gaseous W(OH)4, name: tetrahydroxotungsten | ωB97M-V//ωB97X-D3(BJ) | electronic energy of the triplet relative to the singlet 0.38 eV
Si vacancy near the SiO2/Si(001) interface (model 3), 2.0 Å into Si from interface 2, 4-fold Si-coordinated site | DFT-r2SCAN (remark: one site in one model; one charge is only metastable; the defect moves or rebonds away from this site; includes a wider rearrangement of the stack; not converged with the cell's size; the same calculation in HSE06 missed its lab check) | transition level above valence band of Si (+1/0) -1.54 eV | transition level above valence band of Si (0/-1) 1.14 eV | transition level above valence band of Si (0/-2) 1.16 eV | transition level above valence band of Si (-1/-2) 1.19 eV
amorphous In-Ga-Zn oxide (In:Ga:Zn = 3:1:2), O atom (bonded to 2 In and 2 Zn at 1.97 to 2.21 Å), defect-free, quenched sample 5 | LAK on r2SCAN geometries (remark: such values missed their lab check; a learned potential made the glass) | quadrupole coupling C_Q of ¹⁷O -1.56 MHz
germanium-doped wurtzite Al0.67Sc0.33N (18.8% of the cation sites) with 6.25% compensating cation vacancies, zero external stress, random alloy modelled by one Al20Sc16Ge9N48 SQS | DFT (LDA) (remark: the same calculation in r2SCAN+rVV10 missed its lab check) | electromechanical coupling kt² 20.9 %
adsorbed O atom on the bare (111) surface of platinum, coverage of 0.94 nm⁻² | rev-vdW-DF2 | shortest bond from adsorbate O to surface Pt 2.04 Å
Al-doped Σ7 (321)[-111] symmetric tilt grain boundary of fcc Rh, on Rh sites, solute coverage 1.23 atoms/nm² | DFT-r2SCAN | shortest Al-Rh distance 2.44 Å | Bader charge of the Al solute 2.09 e | expansion normal to the boundary, relative to the clean one -0.02 Å
sapphire (Al2O3), C interstitial defect, total magnetization (μB): 1 for q = +1, 0 for q = 0, metastable minimum for q = 0 | DD-r2SCAN (remark: one charge is never the lowest (negative U); one vibration describes it poorly; such values missed their lab check) | Huang Rhys factor (charge +1, from the geometry of charge 0) 26 | effective phonon energy (charge +1, along the +1/0 configuration coordinate) 90 meV | Huang Rhys factor (charge 0, from the geometry of charge +1) 45 | effective phonon energy (charge 0, along the +1/0 configuration coordinate) 68 meV | emission width at 0 K (hole capture at charge 0) 0.58 eV
Ni2Si in Pnma, (1 0 1) surface, outer planes as cut: Ni/Ni/Ni/Si at depths of 0.0/0.3/0.4/0.7 Å, axes: 5.0 × 3.7 × 7.0 Å | RPBE//rev-vdW-DF2 (remark: not checked against measurements) | surface energy (at mid-range chemical potentials) 2.21 J/m2
SiGe (F-43m) at a substitutional Tl doping level of 7.3×10²⁰ cm⁻³ (Ge-site dopant fraction x = 3.12%), ordered alloy, periodically repeated neutral dopants, lattice constants fixed at the undoped r2SCAN values, no SOC | LAK on r2SCAN geometries (remark: not checked against measurements) | energy of the conduction valley at L relative to the band edge (undoped host) 0.451 eV | change on doping in the energy of the conduction valley at L relative to the band edge 0.008 eV
the aqueous cleavage of the Si-N bond of Si(OH)3-NHSiH3 (a cluster model of silicon nitride) by NH3, 3 further explicit waters, etchant at 1 mol/L, associative path | ωB97M-V/SMD//B3LYP-D4 (remark: this method missed its lab check; ωB97M-V's Si-N barriers are far below those from measured etch rates) | Gibbs energy barrier at 25 °C (largest rise from the reactants or any minimum reached first) 80.8 kJ/mol | log10 of the Eyring rate per bond in s⁻¹ (25 °C, 1 mol/L of etchant) -1.4 | log10 of the second-order Eyring rate constant per bond in L mol⁻¹ s⁻¹ (25 °C, dilute limit) -1.4
CH3C(N)NC(CH2)CHO* dissociation to CH3C(N)NC(CH2)CO* + H* at the (111) surface of copper | rev-vdW-DF2 (remark: this method missed its lab check) | activation barrier from the adsorbed reactant 1.02 eV
Si3Ge (P-4m2) with a substitutional B concentration of 7.5×10²⁰/cm³ (2.08% of Si lattice sites), ordered alloy, periodic array of neutral dopants, site beside 4 Si, at the undoped r2SCAN lattice, site symmetry -42m, no spin-orbit coupling | TASK on r2SCAN geometries (remark: the same calculation in HSE06 missed its lab check; another form is close in energy, and other methods may prefer it) | optical effective mass (undoped host with as many holes in rigid bands) 0.315 m_e | unscreened plasma energy (undoped host with as many holes in rigid bands) 1.82 eV